First-principles data

According to DFT-PBEsol, a neutral Rh monovacancy (V_Rh) in trigonal IrRhNiAl3 (P3m1) (cell size N_atoms = 36) has a density of states within about 0.4 eV of the Fermi energy of 0.438 states/eV per atom.
At the DFT-PBEsol level, tetragonal Y2RhCoC (P4/mmm) shows a density of states within about 0.4 eV of the Fermi energy of 0.644 states/eV per atom.
At the DFT (r2SCAN) level, tetragonal La2CrIr3P4 (P-4m2) (remark: not the ground state) shows a density of states within about 0.4 eV of the Fermi energy of 0.349 states/eV per atom, a spin polarization near E_F of 6.73 % and a largest local magnetic moment (spin contribution) of 3.025 μB.
At the rVV10 level, Zr2Sn3S5Se5 (P1) shows a density of states within about 0.4 eV of the Fermi energy of 0.244 states/eV per atom.
At the DFT-PBEsol level, WPt12Al3 (P4/mmm) shows a density of states within about 0.4 eV of the Fermi energy of 0.511 states/eV per atom.
According to DFT-PBEsol, Ag substituting for Pd (Ag_Pd) in tetragonal BaPd2P (I41/amd) (1 out of 16) has a density of states within about 0.4 eV of the Fermi energy of 0.353 states/eV per atom.
At the DFT (r2SCAN) level, hexagonal Hf3Zr3GaBi2 (P-62m) shows a density of states within about 0.4 eV of the Fermi energy of 0.390 states/eV per atom, an isotropic shear modulus μ (Hill approximation) of 59.15 GPa, a Young's modulus (Voigt–Reuss–Hill average) of 151.0 GPa, a C11 of 200.1 GPa, a C12 of 81.52 GPa and a C13 of 76.06 GPa.
At the DFT-PBEsol level, Hf2VZn (P4/mmm) shows a density of states within about 0.4 eV of the Fermi energy of 1.336 states/eV per atom.
At the r²SCAN+SOC level, Se substituting for S (4-fold site) in Ir3S8 (R-3) (1 in 24) shows a density of states within about 0.4 eV of the Fermi energy of 0.243 states/eV per atom.
According to r²SCAN+rVV10, Zn substituting for Al (Zn_Al) in L12 TiAl3 (Pm-3m) (1 out of 24) has a density of states within about 0.4 eV of the Fermi energy of 0.498 states/eV per atom.
At the TM level, trigonal Ru7Rh2Ni (P3m1) shows a density of states within about 0.4 eV of the Fermi energy of 1.046 states/eV per atom.
According to DFT (r2SCAN), Cr substituting for vanadium (Cr_V) in tetragonal V2PtSi2 (P4/mbm) (1 out of 12) (remark: doubtful) has a density of states within about 0.4 eV of the Fermi energy of 0.587 states/eV per atom, a spin polarization near E_F of 0.56 %, a M_tot per cell of 1.911 μB and a largest local magnetic moment (spin contribution) of 2.929 μB.
At the r²SCAN+SOC level, Br substituting for Se (Br_Se) in rhombohedral TaMoS3Se (R3m) (1 out of 4) shows a density of states within about 0.4 eV of the Fermi energy of 0.384 states/eV per atom.
At the hybrid DFT (HSE06) level, neutral interstitial Xe (Xe_i) in hexagonal YPd6Sb4 (P-6m2) (cell size N_atoms = 33) shows a density of states within about 0.4 eV of the Fermi energy of 0.306 states/eV per atom.
At the hybrid DFT (HSE06) level, a neutral Nb-on-Mo antisite in TaNb2Mo2Si10 (Fmmm) (45-atom cell) shows a density of states within about 0.4 eV of the Fermi energy of 0.224 states/eV per atom.
According to DFT-PBEsol, monoclinic Pt5NiGeSi2 (Cm) has a density of states within about 0.4 eV of the Fermi energy of 0.295 states/eV per atom.
According to hybrid DFT (HSE06), monoclinic Sr4Ir2Cd3In (Cm) has a density of states within about 0.4 eV of the Fermi energy of 0.492 states/eV per atom and a mixing enthalpy with respect to C2/m Sr2IrCd2 and C2/m Sr2IrIn2 of -4.628 meV/atom.
At the hybrid DFT (HSE06) level, Bi substituting for Cu (Bi_Cu) in tetragonal CuCr2Te4 (I41/amd) (1 out of 4) shows a density of states within about 0.4 eV of the Fermi energy of 0.229 states/eV per atom, a spin polarization near E_F of 19.89 %, a M_tot per cell of 22.84 μB and a largest local magnetic moment (spin contribution) of 3.408 μB.
At the hybrid DFT (HSE06) level, orthorhombic Mg2Co4AsP3 (Amm2) shows a density of states within about 0.4 eV of the Fermi energy of 0.364 states/eV per atom and a mixing enthalpy with respect to I4/mmm MgCo2P2 and I4/mmm MgCo2As2 of 43.67 meV/atom.
According to DFT-PBEsol, monoclinic CaCu4Al8 (C2/m) has a density of states within about 0.4 eV of the Fermi energy of 0.241 states/eV per atom.
At the DFT (r2SCAN) level, a neutral C-on-N antisite defect (C_N) in tetragonal TiNb3C2N2 (I4/mmm) (cell size N_atoms = 32) shows a density of states within about 0.4 eV of the Fermi energy of 0.383 states/eV per atom.
According to DFT (LDA), a neutral Ta-on-Sn antisite defect (Ta_Sn) in trigonal Ta6CoSn2 (P31m) (cell size N_atoms = 27) has a density of states within about 0.4 eV of the Fermi energy of 0.744 states/eV per atom.
According to r²SCAN+SOC, neutral interstitial C (C_i) in hexagonal Ni6In2BiSb (P-6m2) (cell size N_atoms = 30) has a density of states within about 0.4 eV of the Fermi energy of 0.538 states/eV per atom.
According to DFT-PBEsol, cubic TiMn4Ga (F-43m) has a density of states within about 0.4 eV of the Fermi energy of 1.265 states/eV per atom.